At the rev-vdW-DF2 level, an ordered monolayer of the carboxylic acid C8H8O2 (R-COOH → RCOO* + ½ H2, R = benzyl) on bare (110)-oriented molybdenum surface (surface density 4.09 molecules per nm², 2 in each cell) (remark: this kind of calculation missed its lab check; such tilts were far too large; a carboxylate has bent over, and binds through its carbon too) shows an average cant angle of the tails, measured from the surface normal of 29.5 °.
According to rev-vdW-DF2, an ordered monolayer of the amine C18H39N (R-NH2 → RNH2*, R = octadecyl) on bare (111)-oriented rhodium surface (surface density 4.6 molecules per nm², 2 in each cell) (remark: this kind of calculation missed its lab check; such tilts were far too large) has an average cant angle of the tails, measured from the surface normal of 37 °.
According to rev-vdW-DF2, an ordered monolayer of the thiol C4H10S (R-SH → RS* + H*, R = butyl, H* on a surface anion) on unmodified ZrO2(001) in the monoclinic phase (surface density 2.48 molecules per nm², 2 in each cell) (remark: this kind of calculation missed its lab check; such tilts were far too large) has an average cant angle of the tails, measured from the surface normal of 60.5 °.
According to rev-vdW-DF2, an ordered monolayer of the carboxylic acid C12H22O2 (R-COOH → RCOO* + ½ H2, R = undec-10-enyl) on bare (0001)-oriented ruthenium surface (surface density 4.54 molecules per nm², 2 in each cell) (remark: this kind of calculation missed its lab check; such tilts were far too large) has an average cant angle of the tails, measured from the surface normal of 40.5 °.
According to rev-vdW-DF2, an ordered monolayer of the sulfonic acid C12H26O3S (R-SO3H → RSO3* + ½ H2, R = dodecyl) on bare Ir(111) (4.49 molecules per nm², 2 per cell) (remark: this kind of calculation missed its lab check; such tilts were far too large) has an average cant angle of the tails, measured from the surface normal of 38 °.
At the rev-vdW-DF2 level, an ordered monolayer of the phosphonic acid C11H26NO3P (R-PO(OH)2 → RPO3H* + ½ H2, R = 11-aminoundecyl) on bare (110)-oriented tungsten surface (surface density 4.04 molecules per nm², 2 in each cell) (remark: this kind of calculation missed its lab check; such tilts were far too large) shows an average cant angle of the tails, measured from the surface normal of 41.5 °.
According to rev-vdW-DF2, an ordered monolayer of the thiol C8H18S (R-SH → RS* + ½ H2, R = octyl) on bare β-Mo2N-type tetragonal W2N(001) (surface density 3.64 molecules per nm², 2 in each cell) (remark: this kind of calculation missed its lab check; such tilts were far too large) has an average cant angle of the tails, measured from the surface normal of 50 °.
At the rev-vdW-DF2 level, an ordered monolayer of the thiol C10H5F17S (R-SH → RS* + H*, R = 1H,1H,2H,2H-perfluorodecyl, H* on a surface anion) on bare rutile GeO2(110) (surface density 3.74 molecules per nm², 2 in each cell) (remark: this kind of calculation missed its lab check; sensitive to the slab's thickness; such tilts were far too large) shows an average cant angle of the tails, measured from the surface normal of 16 °.
According to rev-vdW-DF2, an ordered monolayer of the amine C10H6F17N (R-NH2 → RNH2*, R = 1H,1H,2H,2H-perfluorodecyl) on bare (110)-oriented copper surface (surface density 3.19 molecules per nm², 2 in each cell) (remark: this kind of calculation missed its lab check; such tilts were far too large) has an average cant angle of the tails, measured from the surface normal of 41 °.